Simulation summary

| Compound | System | Method | Remark | E_A (Arrhenius) for volatile product desorption at 250 °C [eV] | log10(k_des/s⁻¹) of the gaseous product at 250 °C |
|---|---|---|---|---|---|
| amorphous SiO2 with 4.1 OH per nm² | reaction O-H* + Si2Cl6 → O-Si(SiCl3)Cl2* + HCl, 1.45 nm² cell, gas at 10 Pa | transition-state theory on optB88-vdW//r²SCAN+rVV10 | not checked against measurements; one patch of a glass that a learned potential made; the slab has a lower form | 0.33 | 11.9 |
| amorphous Al2O3 with 7.2 F per nm² | reaction F* + aniline → NHPh* + HF, 1.11 nm² cell, gas at 10 Pa | transition-state theory on ωB97M-V//r²SCAN+rVV10 | not checked against measurements; one patch of a glass that a learned potential made; the slab has a lower form | 0.29 | 12.4 |
| Cu2O(100) with 5.6 bridging OH per nm² (a model of copper's native oxide) | reaction C5H7O2* + H* → Hacac at a full inhibitor layer of acetylacetone (enol) (bound by Hacac + OH* → C5H7O2* + H2O; 2.8 per nm²), 1.43 nm² cell | transition-state theory on rev-vdW-DF2//r²SCAN+rVV10 | r2SCAN+rVV10 missed its lab check on layers' densities and losses | 0.90 | 9.8 |
| β-Si3N4(0001) with 6.0 OH/nm² and 6.0 NH/nm² | reaction O-H* + Ru(acac)2(CO)2 → O-Ru(acac)(CO)2* + Hacac (Ru(acac)2(CO)2 = bis(acetylacetonato)dicarbonylruthenium), 1.50 nm² cell, gas at 10 Pa | transition-state theory on optB88-vdW//r²SCAN+rVV10 | not checked against measurements; the slab has a lower form | 0.96 | 10.2 |
| amorphous HfO2 with 6.7 OH per 100 Å² of surface | reaction O-H* + HfCl4 → O-HfCl3* + HCl, 1.19 nm² cell, gas at 10 Pa | transition-state theory on optB88-vdW//r²SCAN+rVV10 | not checked against measurements; one patch of a glass that a learned potential made | 0.17 | 12.6 |